{"formula": "amorphous form of InGaZnO4", "case": "O atom (bonded to 1 In, 1 Ga and 1 Zn; to 2 In, 1 Ga and 1 Zn without the defect; 3.00 Å from the defect) at an O vacancy (charge +2; the missing O was bonded to 3 In and 1 Ga; nearest metals In at 2.2 Å, Ga at 2.2 Å, In at 2.4 Å, In at 2.9 Å and Zn at 3.5 Å)", "xc": "HSE06 on r2SCAN geometries", "remark": "such values missed their lab check; a learned potential made the glass", "quadrupole coupling C_Q of ¹⁷O [MHz]": 5.33}